At the r2SCAN molecular dynamics level, one impact of a neutral 15 eV Ar atom on Br-terminated Si(100)-(2×1) (one Br per dimer atom) (incident along the normal, aimed at a point 0.1 Å from the middle of the widest gap between the top atoms, on a line that passes 1.90 Å from Si 1.2 Å below the top and 0.15 Å from Si 2.5 Å below the top, slab at 0 K, depths below the host's highest atom, negative above it) (remark: the total energy wasn't well conserved; one trajectory, not a mean) shows a kinetic energy of the projectile (at 1.3 fs) of 15.04 eV, a kinetic energy of the projectile (at 8.9 fs) of 15.01 eV, a kinetic energy of the projectile (at 16.6 fs) of 14.71 eV, a kinetic energy of the projectile (at 24.4 fs) of 13.84 eV, a kinetic energy of the projectile (at 32.5 fs) of 12.77 eV and a kinetic energy of the projectile (at 40.8 fs) of 12.64 eV.